Calculated properties

formula & case & functional & dav(Co–O_carboxyl) [Å] & mean bond length from Co to the ligand's thiol S [Å] & Co–water bond distance (avg.) [Å] & number of hydrogen bonds donated to outer-sphere water molecules & number of solute–outer water hydrogen bonds with the solute as acceptor \\
\hline
aqueous [Co(C2H2O2S)(H2O)4] & octahedral, quartet, ligand bound by 1 carboxyl O and 1 thiol S; ligand, in any protonation state: thioglycolate & B3LYP-D4/C-PCM with 12 explicit outer waters & 2.048 & 2.437 & 2.178 & 8 & 6 \\